formula & space group & case & method & remark & electron effective mass [electron masses] \\
\hline
rhombohedral yttrium bismuth iron oxide (YBi$_{2}$FeO$_{6}$) & R3 & - & DFT (PBE) & doubtful & 3.92 \\
orthorhombic sodium magnesium selenide (Na$_{2}$MgSe$_{2}$) & Ibam & +2.4% strain along [001], no Poisson relaxation & DFT (PBEsol) & - & 0.21 \\
hexagonal Hf$_{3}$Si$_{3}$N$_{8}$ & P$\bar{6}$ & - & BLYP & - & 0.45 \\
monoclinic Sc$_{4}$YB$_{2}$N$_{7}$ & Cm & - & DFT (PBE) & - & 1.25 \\
tetragonal barium lead zirconium oxide (BaPbZr$_{2}$O$_{6}$) & P4/mmm & biaxially strained by -0.5% in the (001) plane & DFT-LDA & - & 0.89 \\
orthorhombic lead(II) zirconate & Amm2 & biaxially strained by +1% in the (001) plane & DFT-LDA & - & 0.33 \\
trigonal indium gallium phosphide (InGa$_{5}$P$_{6}$) & P3m1 & - & DFT (PBEsol) & - & 0.18 \\
TiSi3O8 & P3 & at 1.5 GPa & DFT (PBE) & - & 3.57 \\
Pb3HfTi2O9 & Cm & - & LAK & doubtful & 0.97 \\
hexagonal potassium zinc selenide (K$_{6}$ZnSe$_{4}$) & P6$_{3}$mc & pressurized to 1.5 GPa & r2SCAN meta-GGA & - & 0.34 \\
orthorhombic indium gallium oxide (InGaO$_{3}$) & Pnma & - & DFT (PBEsol) & - & 0.17 \\
monoclinic SnSSe & Cm & biaxially strained by -2% in the (001) plane & DFT-LDA & - & 0.33 \\